Simulation summary

Calculations on an In atom (neighbours O at 2.13, 2.15, 2.15, 2.22, 2.24 and 2.26 Å; nearest metal Zn at 2.97 Å; 4.42 Å from the defect) at interstitial H (charge 0; as H on metal; nearest metals Zn at 1.7 Å, In at 2.3 Å, In at 2.5 Å, In at 3.1 Å and Zn at 3.2 Å) in amorphous indium gallium zinc oxide with an atomic ratio of In:Ga:Zn = 5:1:6 with HSE06 on r²SCAN geometries (remark: a learned potential made the glass; the structure isn't a minimum in HSE06; this form is never the stable one in HSE06) yield an integrated s spin density within the atom's PAW sphere of -0.001 electrons, a p contribution to the atom's net spin in its projector augmented-wave (PAW) sphere of 0.000 electrons and a d-orbital spin population in the atom's PAW sphere of 0.001 electrons.
With r²SCAN, we obtain for an In atom (neighbours O at 2.10, 2.10, 2.23, 2.24, 2.40 and 2.44 Å; nearest metal Ga at 3.07 Å; 3.75 Å from the defect) at an O vacancy (charge +1; the missing O was bonded to 1 In and 3 Ga; nearest metals Ga at 1.6 Å, Ga at 1.8 Å, Ga at 2.3 Å, In at 2.4 Å and Ga at 3.2 Å) in amorphous indium gallium zinc oxide with an atomic ratio of In:Ga:Zn = 1:3:2 (remark: a learned potential made the glass; this form is never the stable one in HSE06) an integrated s spin density within the atom's PAW sphere of 0.002 electrons, a p contribution to the atom's net spin in its projector augmented-wave (PAW) sphere of 0.000 electrons and a d-orbital spin population in the atom's PAW sphere of 0.000 electrons.